OFR2 predicts that HfTaGe [P4/nmm] has a D(E) averaged from about 0.2 eV below to about 0.2 eV above E_F of 0.383 states/eV per atom.

PBEsol predicts that RhPd (11-20) [P3m1] (9.5 Å thick film) has a D(E) averaged from about 0.2 eV below to about 0.2 eV above E_F of 1.788 states/eV per atom.

BLYP predicts that Ti6BP2 (10-10) [P-62m] (16.9 Å thick film) has a D(E) averaged from about 0.2 eV below to about 0.2 eV above E_F of 0.824 states/eV per atom.

BEEF-vdW gives CuZnBi (110) [F-43m] (6.6 Å thick film) a D(E) averaged from about 0.2 eV below to about 0.2 eV above E_F of 0.311 states/eV per atom.

LDA gives a two-dimensional crystal of TiSnSSe3 [Cm] (1L nanosheet) a D(E) averaged from about 0.2 eV below to about 0.2 eV above E_F of 0.250 states/eV per atom.

PBEsol predicts that TiCo5 (100) [Cmmm] (5.2 Å thick film) (remark: doubtful) has a D(E) averaged from about 0.2 eV below to about 0.2 eV above E_F of 1.479 states/eV per atom, a spin polarization ratio near the Fermi energy of -62.43 % and a maximum site-projected spin moment of 1.717 Bohr magnetons.

AM05 gives the (110) surface of ZrTa2Nb3 [P4/mmm] (9.3 Å film) a D(E) averaged from about 0.2 eV below to about 0.2 eV above E_F of 1.411 states/eV per atom.

SCAN+rVV10 predicts that the (100) surface of Zr2Sn [P4/nmm] (10.2 Å film) has a D(E) averaged from about 0.2 eV below to about 0.2 eV above E_F of 1.218 states/eV per atom.

PBEsol gives Ba2Ag [P-3m1] a D(E) averaged from about 0.2 eV below to about 0.2 eV above E_F of 1.014 states/eV per atom, a G_VRH of 4.83 GPa, a Young's modulus (Voigt–Reuss–Hill average) of 12.67 GPa, an elastic stiffness c11 of 20.77 GPa, an elastic stiffness c12 of 7.55 GPa and an elastic stiffness c13 of 7.44 GPa.

PBEsol predicts that the (010) surface of Hf6VZn5 [Cmmm] (13.9 Å film) has a D(E) averaged from about 0.2 eV below to about 0.2 eV above E_F of 0.836 states/eV per atom and a maximum site-projected spin moment of 0.000 Bohr magnetons.

r2SCAN predicts that VF3 (001) [Pnma] (7.8 Å thick film) has a D(E) averaged from about 0.2 eV below to about 0.2 eV above E_F of 0.319 states/eV per atom, a spin polarization ratio near the Fermi energy of 100 % and a maximum site-projected spin moment of 1.931 Bohr magnetons.

WC predicts that a (110) film of MoCr (about 10 Å thick, with Fe for the outermost Cr) has a D(E) averaged from about 0.2 eV below to about 0.2 eV above E_F of 0.968 states/eV per atom and a spin polarization ratio near the Fermi energy of 1.60 %.

PBEsol gives a (11-20)-oriented film of LaScSe2 (roughly 12 angstroms thick, using the ordered phase's crystallographic axes, outermost lanthanum atoms replaced by lutetium) a D(E) averaged from about 0.2 eV below to about 0.2 eV above E_F of 0.567 states/eV per atom.

rev-vdW-DF2 gives a two-dimensional crystal of W2STe3 [Pm] (1L nanosheet) a D(E) averaged from about 0.2 eV below to about 0.2 eV above E_F of 0.254 states/eV per atom.

optPBE-vdW gives Pd4Au3Sn2 (001) [C2/m] (8.4 Å thick film) a D(E) averaged from about 0.2 eV below to about 0.2 eV above E_F of 0.468 states/eV per atom.

r2SCAN gives a (100)-oriented film of Ta4WC5 (film thickness ~14 Å, {211}-oriented with respect to the parent cubic axes) a D(E) averaged from about 0.2 eV below to about 0.2 eV above E_F of 0.412 states/eV per atom.